Computed values

We ran harmonic transition-state theory on rev-vdW-DF2 on CO* → C* + O* on CO-precovered Ru(10-15) (8.9 CO/nm²) (surface cell area 1.35 nm²) (remark: this method missed its lab check on clean surfaces' barriers; the layer rearranges into a higher form than its reference, and a lower one may exist; the search may have missed a lower arrangement of the layer; any barrier to entering the layer is left out) and found that its log₁₀ of the reaction probability per gas-surface collision at 300 °C, without blocking by the layer is 0.0.

We ran harmonic transition-state theory on rev-vdW-DF2 on the elementary step MoO2Cl2* → MoO2Cl* + Cl* on Si-covered Mo(110) with 10.7 preadsorbed Si atoms per nm² (surface cell area 1.12 nm²) (remark: this method missed its lab check on clean surfaces' barriers; may be too fast, as any rise to the separated fragments isn't counted) and found that its log10 of the reactive uptake coefficient per gas-surface collision at T = 300 °C is 0.0.

When the decomposition of adsorbed Rh(acac)3 to adsorbed Rh(acac)2 and adsorbed acetylacetonate on the rhodium (111) surface precovered with 5.1 hydrogen atoms per square nanometer (1.57 nm² cell, acac: acetylacetonate) is calculated with harmonic transition-state theory on r2SCAN+rVV10//rev-vdW-DF2 (remark: the same calculation in rev-vdW-DF2 missed its lab check on clean surfaces' barriers; the energy of spin polarization is rev-vdW-DF2's; any barrier to entering the layer is left out; DFT didn't follow the whole path; the slab's lower magnetic state isn't used; may be too fast, as any rise to the separated fragments isn't counted), the log₁₀ of the reaction probability per gas-surface collision at 300 °C, without blocking by the layer is 0.0.

When the reaction Cu(acac)2* → Cu(CH3C(O)CHC(CH2)O)(acac)* + H* on Al-terminated θ-CuAl2(001) precovered with 5.5 C2H5 per nm² (1.83 nm² cell, acac: acetylacetonate) is calculated with harmonic transition-state theory on rev-vdW-DF2 (remark: this method missed its lab check on clean surfaces' barriers; the surface itself rearranges; the layer rearranges into a higher form than its reference, and a lower one may exist; may be too fast, as any rise to the separated fragments isn't counted), the log₁₀ of the reaction probability per gas-surface collision at 300 °C, without blocking by the layer is -11.8.

We ran harmonic transition-state theory on optB88-vdW//rev-vdW-DF2 on the reaction Ir(MeCp)(cod)* → Ir(cyclo[CCH2CH2CHCHCH2CH2CH])(MeCp)* + H* on Ir(111) precovered with 5.6 NH per nm² (1.61 nm² cell, cod: 1,5-cyclooctadiene) (remark: the same calculation in rev-vdW-DF2 missed its lab check on clean surfaces' barriers; the layer has a lower arrangement that the search missed; the search may have missed a lower arrangement of the layer; any barrier to entering the layer is left out; may be too fast, as any rise to the separated fragments isn't counted) and found that its log₁₀ of the reaction probability per gas-surface collision at 300 °C, without blocking by the layer is -3.5.

We ran harmonic transition-state theory on rev-vdW-DF2 on the reaction Ni(tmeda)Cl2* → Ni(CH3N(CH3)CH2CHN(CH3)CH3)Cl2* + H* on Al/Ni-terminated NiAl(110) precovered with 12.2 Al per nm² (1.64 nm² cell, tmeda: tetramethylethylenediamine) (remark: this method missed its lab check on clean surfaces' barriers; the surface itself rearranges; only an estimate, as no saddle converged; may be too fast, as any rise to the separated fragments isn't counted) and found that its log10 of the reactive uptake coefficient per gas-surface collision at T = 300 °C is 0.0.